{"formula": "clean monoclinic ZrO2(-111) surface", "case": "Se atom (in HSe; bonded to H, and to 2 Zr of the surface) of reacted H2Se (split into HSe (on Zr) and H (on O)), at a coverage of 0.75/nm²", "xc": "HSE06 ΔSCF on r2SCAN+rVV10 geometries", "remark": "its lab check passed, but had no case like this; its calibration, in a metal, may not carry over; other products may be lower", "E_B(Se 3d5/2) (adsorbate-free surface E_vac = 0, calibrated to one experimental line) [eV]": 59.30}
{"formula": "bare Ge(100), with buckled dimers (p(2×2))", "case": "Se atom (in HSe; bonded to H, and to Ge of the surface) of reacted H2Se (split into HSe (on Ge) and H (on Ge)), coverage 0.78 per nm²", "xc": "r2SCAN ΔSCF on r2SCAN+rVV10 geometries", "remark": "its lab check passed, but had no case like this; its calibration, in a metal, may not carry over; other products may be lower", "E_B(Se 3d5/2) (adsorbate-free surface E_vac = 0, calibrated to one experimental line) [eV]": 59.04}